Simulation summary

Task: estimate the SevenNet-l3i5 (machine-learned potential) result for Ba$_{3}$AlO$_{4}$F in I4/mcm (remark: without LO-TO splitting).
Answer: top zone-centre optical mode 671 cm^-1

Q: What does GGA-PBEsol give for an atomically thin sheet of WS$_{2}$ (isotropic in-plane strain of -0.5%) (remark: without LO-TO splitting)?
A: The top zone-centre optical mode is 441 cm^-1.

Task: estimate the SevenNet-l3i5 (machine-learned potential) result for SrCdS$_{2}$O$_{8}$ in R-3 (remark: without LO-TO splitting).
Answer: top zone-centre optical mode 1096 cm^-1

Q: What does SevenNet-0 (machine-learned potential) give for Hf$_{3}$CrAl$_{2}$C$_{2}$ in P3m1 (remark: without LO-TO splitting)?
A: The top zone-centre optical mode is 592 cm^-1.

Task: estimate the PET-OMat-S (machine-learned potential) result for NiPtCu$_{6}$ in P4/mmm (remark: without LO-TO splitting).
Answer: top zone-centre optical mode 242 cm^-1

Task: estimate the GGA-PBEsol result for AgAuNiSn in P3m1 (remark: without LO-TO splitting).
Answer: top zone-centre optical mode 240 cm^-1

Q: What does r²SCAN give for ordered GeSe$_{0.5}$Te$_{0.5}$ in P4/mmm (remark: without LO-TO splitting)?
A: The top zone-centre optical mode is 91 cm^-1.

Task: estimate the GGA-PBEsol result for Ni$_{2}$CuTi$_{5}$ in Imm2 (remark: without LO-TO splitting).
Answer: top zone-centre optical mode 292 cm^-1

Task: estimate the SevenNet-0 (machine-learned potential) result for FeIrPtGa in F-43m (remark: without LO-TO splitting).
Answer: top zone-centre optical mode 187 cm^-1

Q: What does HSE give for LaMnAl$_{6}$ in P4/mmm (remark: doubtful; without LO-TO splitting)?
A: The top zone-centre optical mode is 402 cm^-1.

Task: estimate the GGA-PBEsol result for LaLuO3 in Imma (remark: without LO-TO splitting).
Answer: top zone-centre optical mode 656 cm^-1

Q: What does LC-ωPBE give for CdGa$_{2}$S$_{2}$Se$_{2}$ in P1 (remark: without LO-TO splitting)?
A: The top zone-centre optical mode is 384 cm^-1.

Q: What does r2SCAN+D3(BJ) give for LaAsO$_{3}$ in R3m (remark: doubtful: it relaxed to a cell whose proportions differ from the given one's by over 8%; without LO-TO splitting)?
A: The top zone-centre optical mode is 750 cm^-1.

Q: What does HSE give for YSc$_{2}$SiC in P4/mmm (remark: without LO-TO splitting)?
A: The top zone-centre optical mode is 530 cm^-1.

Task: estimate the PET-OMat-S (machine-learned potential) result for Fe8Co in I4/mmm (remark: without LO-TO splitting).
Answer: top zone-centre optical mode 298 cm^-1

Q: What does optB88-vdW give for MgPd$_{2}$Ag in P4/mmm (remark: without LO-TO splitting)?
A: The top zone-centre optical mode is 241 cm^-1.